First-principles data

model structure 3 for the SiO2-on-Si(001) system, Si atom (bonded to 4 Si at 2.45 to 2.50 Å; 1.7 Å from the defect's centre; 3.4 Å into the Si from the interface) at a Si vacancy with added H (charge -1; 3.0 Å into the Si from the interface) in a stack | HSE06 (remark: one small model of the interface; atoms move off their sites) | ground-state Si partial charge from intrinsic atomic orbitals -0.08 e